Formula  System  Theory  Remark  Result
2H-WSe2  N–O defect pair (N_Se–O_Se), 2H polytype, at the measured lattice, charge -1, C3v symmetry, local vibrational mode: the 3rd highest of 5, shared by the defect's N and O  r2SCAN  -  harmonic wavenumber 515 cm-1; harmonic wavenumber (¹⁵N in place of ¹⁴N at the defect's N) 508 cm-1; harmonic wavenumber (¹⁸O in place of ¹⁶O at the defect's O) 497 cm-1
cleavage reaction H2O2(a) → 2 OH(a) on the CO-covered Mo(110) facet (12.5 CO per square nanometre)  supercell area of 1.12 nm²  harmonic transition-state theory on optB88-vdW//rev-vdW-DF2  the same calculation in rev-vdW-DF2 missed its lab check on clean surfaces' barriers; no saddle was found on the path  log10 of the forward rate constant in s⁻¹ (200 °C) 13.0; log10 of the forward rate constant in s⁻¹ (300 °C) 13.1; log10 of the forward rate constant in s⁻¹ (400 °C) 13.1; log10 of the backward rate constant in s⁻¹ (300 °C, per site at unit coverages) -27.5